DFT results

the reaction Ir(cyclo[C(CHCH3)CHCHCHCH])* → Ir* + cyclo[C(CHCH3)CHCHCHCH]* on Ir(111) precovered with 3.9 N per nm² (1.03 nm² cell) was studied in rev-vdW-DF2 (remark: this method puts whole depositions too far uphill), where its reaction energy with each species adsorbed separately equals 0.36 eV.
The reaction H* + Br* → HBr(g) (recombinative desorption) at the two atoms of one dimer (Ge-H and Sn-Br) on Ge(001)-(2×1):H surface, apart from the reacting sites (A = 2.56 nm² per surface cell) was studied in rev-vdW-DF2//r2SCAN+rVV10 (remark: not checked against measurements), where its reaction energy ΔE_r to the isolated products equals 1.74 eV, its reaction energy ΔE before by-product desorption, products adsorbed equals 1.50 eV and its energy cost of desorbing the gaseous product from the surface equals 0.24 eV.
The reaction Cl* + H* → HCl(g) (recombinative desorption) at two neighbouring top atoms (In-Cl and In-H) on otherwise H-covered InN(0001) (H on three top atoms in four, 1.30 nm² cell) was studied in r2SCAN+rVV10 (remark: not checked against measurements), where its reaction energy ΔE_r to the isolated products equals 2.08 eV.
Within optB88-vdW//rev-vdW-DF2, the surface reaction H2O_ads → OH_ads + H_ads on Ru(0001) with 5.9 × 10¹⁴ cm⁻² of preadsorbed C2H5 (in-plane cell area 1.02 nm²) (remark: not checked against measurements) is found to have a reaction energy with each species adsorbed separately of -0.38 eV.
Within rev-vdW-DF2, MoBr2* → MoBr* + Br* on Mo(110) with 6.2 × 10¹⁴ Br atoms/cm² present beforehand (in-plane cell area 1.12 nm²) (remark: this method puts whole depositions too far uphill; an adsorbed state may be short-lived) is found to have a reaction energy with each species adsorbed separately of -0.85 eV.
Al(CH3CH(CH2)CH3)2 + RuF5 → Al(CH3CH(CH2)CH3)2F + RuF4 (all species adsorbed, RuAl(110), Al/Ru termination) was studied in RPBE//rev-vdW-DF2 (remark: this method puts whole depositions too far uphill), where its reaction energy with each species adsorbed separately equals -1.42 eV.
Within r2SCAN on r2SCAN+rVV10 geometries, the reaction Ti-O + NH3 → Ti-NH2 + H-O of one molecule with one Ti-O bond in TiSi2O6 with an amorphous structure (single typical site: bond length 1.93 Å, Ti under attack with 5 O neighbors, departing O with 3 Ti neighbors and angles to the bond of 92° and 128°) (remark: the same calculation in r2SCAN+rVV10 missed its lab check on reaction energies; a learned potential made the glass; other bonds change too; the search is unsure in glasses with a metal) is found to have a ΔE_rxn (vs. free molecule + empty glass, negative = favourable) of 0.56 eV.
the NiCl(a) → Ni(a) + Cl(a) dissociation step on the Al-terminated NiAl(100) facet was studied in optB88-vdW//rev-vdW-DF2 (remark: this method puts whole depositions too far uphill), where its reaction energy with each species adsorbed separately equals -0.06 eV.
the reaction CH3CH(CH3)N* → CH3C(CH3)N* + H* on Al-terminated Ni2Al3(10-11) was studied in r2SCAN+rVV10//rev-vdW-DF2 (remark: not checked against measurements), where its reaction energy with each species adsorbed separately equals 0.10 eV.
Within rev-vdW-DF2//r2SCAN+rVV10, the etch step (*Ge)3GeI + I2(g) → (*Ge)2GeI2 + *GeI (I2 breaking the Ge-Ge back bond) on Ge(111), with one H on each top Ge atom (1.25 nm² cell) (remark: not checked against measurements; a ligand bridges two atoms, which the equation doesn't show; other bonds change too) is found to have a reaction energy with the separated reactants as the zero of energy of 1.05 eV.
SiH2Cl2* dissociation into SiHCl2* and H* on Si-terminated NbSi2(10-12) with 5.2 preadsorbed I atoms per nm² (in-plane cell area 1.53 nm²) was studied in optB88-vdW//rev-vdW-DF2 (remark: not checked against measurements; the surface itself rearranges), where its reaction energy with each species adsorbed separately equals -0.30 eV.
Within RPBE//rev-vdW-DF2, the reaction CH3* → CH2* + H* on Ni/Si-terminated NiSi(111) precovered with 5.2 CH3 per nm² (1.16 nm² cell) (remark: not checked against measurements; the layer rearranges into a higher form than its reference, and a lower one may exist) is found to have a reaction energy with each species adsorbed separately of 0.45 eV.
the loss of one H atom from adsorbed CHF2 to the Rh(100) surface, leaving CF2* and H* was studied in optB88-vdW//rev-vdW-DF2 (remark: not checked against measurements), where its reaction energy with each species adsorbed separately equals -0.47 eV.
the reaction HfCpCl3* → HfCl3* + (Cp)* on Si-terminated HfSi(210) (axes b < c < a) was studied in r2SCAN+rVV10//rev-vdW-DF2 (remark: this method puts whole depositions too far uphill), where its reaction energy with each species adsorbed separately equals -0.01 eV.
The reaction Ta-N + CH3OH → Ta-OCH3 + H-N of one molecule with one Ta-N bond in amorphous Ta3N5 (at one 1.91 Å bond picked for a low product, with the attacked Ta bonded to 6 N, and the leaving N to 3 Ta at angles of 95° and 112° to the bond) was studied in r2SCAN+rVV10 (remark: this method missed its lab check on reaction energies; a learned potential made the glass; other bonds change too; the search is unsure in glasses with a metal; the molecule falls apart with no barrier; the attacked bond doesn't fully break), where its ΔE_rxn (vs. free molecule + empty glass, negative = favourable) equals -0.11 eV.
the reaction Ti(CH3CH(CH2)O)(CH3CH(CH3)O)* → Ti(CH3CH(CH3)O)* + CH3CH(CH2)O* on Si/Ti-terminated Ti5Si3(0001) was studied in RPBE//rev-vdW-DF2 (remark: this method puts whole depositions too far uphill; the program warned about an electronic state), where its reaction energy with each species adsorbed separately equals 0.49 eV.
Within rev-vdW-DF2, the reaction Ni(CH3NC(CH3)NCH2)(Me-amd)* → Ni(Me-amd)* + CH3NC(CH3)NCH2* on Ni(111) (Me-amd: N,N'-dimethylacetamidinate) (remark: this method puts whole depositions too far uphill) is found to have a reaction energy with each species adsorbed separately of 0.31 eV.
The reaction Ge-S + HBr → Ge-Br + H-S of one molecule with one Ge-S bond in GeS2 with an amorphous structure (one site chosen for a low-lying TS, d(Ge–S) = 2.35 Å, ∠Ge–S–Ge = 83°, 2 S on the attacked Ge, 2 Ge on the leaving S) was studied in rev-vdW-DF2 on r2SCAN+rVV10 geometries (remark: the same calculation in r2SCAN+rVV10 missed its lab check on reaction energies; a learned potential made the glass), where its ΔE_rxn (vs. free molecule + empty glass, negative = favourable) equals -0.84 eV.
SiH2Cl2(ads) → SiH2Cl(ads) + Cl(ads) on Si-terminated IrSi(011), axes b < a < c, at an Si precoverage of 7.6 nm⁻² (in-plane cell area 1.57 nm²) was studied in RPBE//rev-vdW-DF2 (remark: not checked against measurements; the surface itself rearranges), where its reaction energy with each species adsorbed separately equals -0.94 eV.
Within r2SCAN+rVV10, the reaction H* + H* → H2(g) (recombinative desorption) at two bonded surface atoms (Ga-H and N-H) on otherwise adsorbate-free GaN(10-10) slab with an applied in-plane strain of −1.5% (A = 1.28 nm² per surface cell) (remark: not checked against measurements) is found to have a reaction energy ΔE_r to the isolated products of 1.98 eV, a reaction energy ΔE before by-product desorption, products adsorbed of 1.80 eV and an energy cost of desorbing the gaseous product from the surface of 0.18 eV.
the reaction CH3I* → CH3* + I* on Si-terminated Mo5Si3(110) was studied in r2SCAN+rVV10//rev-vdW-DF2 (remark: not checked against measurements), where its reaction energy with each species adsorbed separately equals -1.69 eV.
The reaction Si-O + HBr → Si-Br + H-O of one molecule with one Si-O bond in BPSG with an atomic ratio B:P:Si = 3:2:14 (modeled as Si28B6P4O75) (lowest value found among bonds of this type) was studied in r2SCAN on r2SCAN+rVV10 geometries (remark: the same calculation in r2SCAN+rVV10 missed its lab check on reaction energies; the glass is a bond-switching model), where its ΔE_rxn (vs. free molecule + empty glass, negative = favourable) equals 0.15 eV.
the reaction Al(CH3)3Cl* + ZrCpCl2* → Zr(CH3)CpCl2* + Al(CH3)2Cl* on Al-terminated D023-ZrAl3(110) was studied in RPBE//rev-vdW-DF2 (remark: this method puts whole depositions too far uphill), where its reaction energy with each species adsorbed separately equals 0.27 eV.
Within r2SCAN on r2SCAN+rVV10 geometries, the reaction Si-O + HBr → Si-Br + H-O of one molecule with one Si-O bond in amorphous silicon oxyfluoride (SiOF) whose F atomic fraction is 7% (represented by Si36F8O68) (attack on Si bonded to 4 O, cleaving one typical 1.62 Å bond to O that bridges 2 Si at 150°) (remark: the same calculation in r2SCAN+rVV10 missed its lab check on reaction energies; the glass is a bond-switching model) is found to have a ΔE_rxn (vs. free molecule + empty glass, negative = favourable) of 1.34 eV.
Within RPBE//rev-vdW-DF2, SiH2Cl2* dissociation into SiHCl2* and H* on Si-terminated NiSi2(111) with 15.6 preadsorbed Ni atoms per nm² (in-plane cell area 1.15 nm²) (remark: not checked against measurements; an adsorbed state may be short-lived; it may split as it lands) is found to have a reaction energy with each species adsorbed separately of 0.19 eV.
Within r2SCAN on r2SCAN+rVV10 geometries, the reaction Si-H + HBr → Si-Br + H2 of one molecule with one Si-H bond in hydrogenated amorphous silicon carbonitride (SiCN:H) with 21% H (modelled as Si46N32C26H28) (at one 1.5 Å bond picked as typical, with the attacked Si bonded to H at 1.50, C at 1.78, C at 1.82 and C at 1.97 Å, and the leaving H to 1 Si) (remark: the same calculation in r2SCAN+rVV10 missed its lab check on reaction energies; the glass is a bond-switching model; this glass's gap and easiest reactions may be those of defects) is found to have a reaction energy ΔE (from the isolated molecule and bare glass, byproduct released as gas, negative if favorable) of -0.64 eV.
Within RPBE//rev-vdW-DF2, the decomposition CCHCHCHCHCC* → CHCHCHC* + CHCC* on θ-CuAl2(101) with Al/Cu termination (remark: not checked against measurements; the surface itself rearranges) is found to have a reaction energy with each species adsorbed separately of 0.66 eV.
the reaction ScI3* + Si* → ScI2* + SiI* on Sc/Si-terminated ScSi(010) (axes c < a < b) was studied in RPBE//rev-vdW-DF2 (remark: this method puts whole depositions too far uphill), where its reaction energy with each species adsorbed separately equals 1.44 eV.
Within optB88-vdW//rev-vdW-DF2, the reaction PH* → H* + P* on Al/Cu-terminated η2-CuAl(001) (axes b < c < a) (remark: not checked against measurements) is found to have a reaction energy with each species adsorbed separately of -0.53 eV.
the reaction HfHCpN* → HfHN* + (Cp)* on Hf/N-terminated HfN(100) was studied in r2SCAN+rVV10//rev-vdW-DF2 (remark: this method puts whole depositions too far uphill), where its reaction energy with each species adsorbed separately equals 0.88 eV.
Within r2SCAN+rVV10//rev-vdW-DF2, the elementary step SiH2I* → SiH2* + I* on the Si-terminated ZrSi2(021) surface, axes c < a < b (remark: not checked against measurements; a pose with a barely broken bond is lower) is found to have a reaction energy with each species adsorbed separately of -0.91 eV.
the dissociation of adsorbed HCl into adsorbed Cl and H on the Si-terminated (112) surface of tetragonal WSi2 at an initial nitrogen coverage of 7.2 atoms/nm² (in-plane cell area 1.24 nm²) was studied in RPBE//rev-vdW-DF2 (remark: not checked against measurements; the surface itself rearranges; an adsorbed state may be short-lived), where its reaction energy with each species adsorbed separately equals -1.74 eV.